CuGa (space group P6/mmm, #191)
functional: DFT-r2SCAN
interband part of Im ε(ω) at a photon energy of 0.5 eV: 50
interband part of Im ε(ω) at a photon energy of 0.75 eV: 42
interband part of Im ε(ω) at a photon energy of 1 eV: 50
interband part of Im ε(ω) at a photon energy of 1.25 eV: 38
interband part of Im ε(ω) at a photon energy of 1.5 eV: 28
interband part of Im ε(ω) at a photon energy of 2 eV: 24